Calculated properties

crystal & symmetry & method & E_f [eV per atom] \\
\hline
cubic Na₅Sn & F-43m, #216 & DFT-r2SCAN & 0.0 \\
SrCuPb & P63/mmc & DFT-PBEsol & -0.2 \\
LiAgNb2O6 & Cc & r2SCAN+rVV10 & -2.5 \\
orthorhombic MoSe₄W & Pmma, #51 & DFT-r2SCAN & -0.7 \\
monoclinic NbO₆SbTi & P2₁/c, #14 & DFT-r2SCAN & -2.6 \\
tetragonal Ir₂RbSb₂ & I4/mmm, #139 & r2SCAN+rVV10 & -0.3 \\
cubic Na₂O₃Pb₂ & I2₁3, #199 & DFT-r2SCAN & -1.4 \\
LiGdCoH6 & F-43m & DFT-r2SCAN & -0.5 \\
hexagonal AsNa₂PZn₂ & P-6m2, #187 & DFT-r2SCAN & -0.5 \\
monoclinic ClLa₃O₈Si₂ & C2/c, #15 & DFT-r2SCAN & -3.5 \\
cubic Ba₂NaO₆Re & Fm-3m, #225 & DFT-r2SCAN & -2.5 \\
Sr2GaGe & Amm2 & DFT-r2SCAN & -0.7 \\